Compound & Symmetry & System & Theory & Remark & Result \\
\hline
m-ZrO2 & - & technetium substituting for zirconium, charge 0, spin 3/2, about C1 symmetry, nucleus: O with 1 Tc at 2.02 Å and 2 Zr at 2.12 to 2.18 Å, 2.02 Å from the atom with the most spin & r²SCAN on HSE06 geometries & in a test radical the isotropic part was over 25% off the all-electron value & isotropic ¹⁷O hyperfine coupling a -2.96 MHz; axial ¹⁷O hyperfine coupling b (A∥ = a + 2b) 2.65 MHz \\
ordered Hf0.5Zr0.5O2 & Pc & tungsten substituting for hafnium paired with yttrium substituting for hafnium, polar orthorhombic phase, Hf and Zr in alternate (001) planes, charge 0, spin 1/2, about C1 symmetry, nucleus: O with 1 W at 1.89 Å, 1 Zr at 2.21 Å and 1 Y at 2.35 Å, 1.89 Å from the atom with the most spin & HSE06 hybrid DFT & - & isotropic ¹⁷O hyperfine coupling a -0.95 MHz; axial ¹⁷O hyperfine coupling b (A∥ = a + 2b) -11.4 MHz; quadrupole coupling eQVzz/h of ¹⁷O 3.87 MHz; field-gradient asymmetry η 0.35; net spin on the atom (in its Voronoi cell) 0.068 electrons; net p spin on the atom (in its PAW sphere) 0.033 electrons \\